r²SCAN+rVV10 + harmonic transition-state theory on rescaled rev-vdW-DF2 geometries and vibrations predicts that H diffusion toward the bulk at the Mo(110) surface (θ_H = 1.8 atoms/nm², lowest subsurface minimum ≤ 2.15 Å deep → lowest minimum 2.15–4.3 Å deep, tunneling excluded) has a log₁₀(k/s⁻¹) at 200 °C of 10.5, a log₁₀(k/s⁻¹) at 300 °C of 11.0 and a log₁₀(k/s⁻¹) at 400 °C of 11.3. r²SCAN-D4/SMD//B3LYP-D4 gives the aqueous oxidation of the Si-Ge bond of Si(GeH3)2(OH)-GeH3 (a cluster model of SiGe) by H2O2 (3 further explicit waters, etchant at 1 mol/L, multistep oxidation) (remark: this method missed its lab check; ωB97M-V's barriers for Ge and SiGe are far above those from measured etch rates) a Gibbs free energy barrier at 25 °C (largest rise from the reactants or any preceding minimum) of 64.2 kJ mol⁻¹ and a log10 of the pseudo-first-order Eyring rate constant per bond in s⁻¹ at 25 °C and 1 mol/L etchant of 1.6. LAK on r²SCAN geometries predicts that an H atom (of a hydroxyl; nearest O at 0.977 and 1.93 Å; its O has Zn at 2.00 Å (which has 4 O), Ga at 2.17 Å (5 O), In at 2.17 Å (5 O)) at interstitial H (charge -1; as a hydroxyl; nearest metals Zn at 2.3 Å, In at 2.6 Å, In at 2.7 Å, In at 2.8 Å and Ga at 2.9 Å) in amorphous InGaZnO4 of low density (4.75 g/cm³) (remark: such values missed their lab check, which had only other elements; a learned potential made the glass; metals trap two of the electrons, and in HSE06 such forms are almost never as stable as charge +1; includes a lasting rearrangement of the glass) has an electric quadrupole coupling constant C_Q of the ²H nucleus of 0.253 MHz and an asymmetry η_Q of the quadrupole coupling tensor of 0.04. optB88-vdW//rev-vdW-DF2 gives CH3CH* dissociation into CH3* and CH* on Ru(10-15) (remark: not checked against measurements) a ΔE_rxn (species adsorbed separately) of -0.51 eV. r2SCAN meta-GGA gives H interstitial in an amorphous Ga-Zn mixed oxide (Ga:Zn = 1:2 by moles of metal) (q = 0, H–Zn = 1.72 Å, H–Ga = 1.95 Å, nearest O at 2.28 Å from H) (remark: a learned potential made the glass) a Bader atomic charge of H of -0.16 e. r²SCAN with half a core hole predicts that an O atom (neighbours In at 2.05 Å (which has 4 O), In at 2.25 Å (6 O), In at 2.27 Å (6 O), Zn at 2.28 Å (4 O); 1.96 Å from the defect) at an O vacancy (charge +2; the missing O was bonded to 1 In and 3 Zn; nearest metals Zn at 1.9 Å, Zn at 2.1 Å, In at 2.2 Å, Zn at 2.5 Å and Zn at 3.6 Å) in amorphous In-Ga-Zn-O (In:Ga:Zn = 1:1:4) (1 eV broadening applied, energy calibrant: measured ZnO peak) (remark: not checked against measurements; a learned potential made the glass) has an O K-edge XAS peak cross-section (1st of 3 peaks) of 1.09 Mb, a X-ray absorption cross-section σ at the 2nd of 3 O K-edge peaks of 1.11 Mb and an O K-edge XANES intensity at the top of peak 3 of 3 (as a cross section) of 0.80 Mb. r2SCAN meta-GGA gives an Al atom dissolved interstitially in amorphous Al3O3N (q = +1, ensemble mean over amorphous models, lowest-energy site in each) (remark: this method missed its lab check; a learned potential made the glass) a NN distance around Al of 1.81 Å. ωB97M-V//ωB97X-D3(BJ) predicts that electron-impact cracking of Sb(NH2)3 gas to Sb(NH2)2⁺ + NH2 + 2e⁻ (remark: not checked against measurements) has a thermodynamic energy threshold E_thr at 0 K of 9.34 eV. RPBE gives the Σ43 (335)[1-10] symmetric tilt grain boundary in fcc Ir (remark: not checked against measurements; may depend on the cell's size) a work of separation per unit area of 3.54 J/m^2. r²SCAN+rVV10 gives the etch step (*O)2Si(CH3)2 + H2O(g) → (*O)2Si(CH3)(OH) + CH4(g) (H2O replacing CH3) on amorphous SiO2 with 4.1 × 10¹⁴ Si-CH3 groups/cm² (at the Si atom initially bonded to two O (1.64, 1.65 Å) and two C (1.84, 1.85 Å), 1.85 Å bond cleaved, 1.45 nm² surface cell) (remark: may include the release of crowding strain; one patch of a glass that a learned potential made; one site of one small amorphous model) a zero-point contribution to ΔE_rxn from separated reactants to separated products of 0.03 eV. one-shot HSE06 on r²SCAN+rVV10 orbitals and geometries predicts that a free-standing (112) film of 8 cation layers cut from tetragonal (P42/nmc) Hf0.5Zr0.5O2 (indexed on a 3.6 × 3.6 × 5.2 Å cell, Hf and Zr in alternate planes, at +3% biaxial strain, bare) (remark: not checked against measurements; it may have no barrier to the lower form; only metastable; the k-mesh can miss a band edge) has an ionisation energy I (mean of top and bottom faces) of 7.13 eV, an EA (average of both surfaces) of 1.76 eV and a calculated VBM–CBM gap (counting any surface states) of 5.37 eV. r2SCAN meta-GGA predicts that an extra Mn atom in amorphous SiO2 (charge 0, mean over cells) (remark: a learned potential made the glass) has a Bader atomic charge of Mn at the migration starting point of 1.30 e, a total spin magnetic moment at the initial NEB endpoint of 5 μB, a nearest-neighbor distance of Mn in the initial state of migration of 1.88 Å and an initial-state strain energy of the glass matrix for migration of 7.04 eV.